{"compound": "zinc-blende GaP", "space_group": "F-43m", "system": "S(P)-S(P) complex, charge +1, spin 1/2, about C2v symmetry, nucleus: P with 4 Ga at 2.35 to 2.39 Å, 2.39 Å from the atom with the most spin, mean of 2 alike", "method": "HSE06", "remark": "this charge is never the stable one; the isotropic part lacks core polarization", "A_iso(³¹P) [MHz]": 137, "³¹P dipolar HFC A_dip (A∥ = A_iso + 2A_dip) [MHz]": 18.1}